Computed values

* NiTiGe2O7 [P1]: r2SCAN+U mean atomic volume 11.5 Å^3/atom
* Ta6Si2O11 [P-3m1]: DFT (r2SCAN) mean atomic volume 11.4 Å^3/atom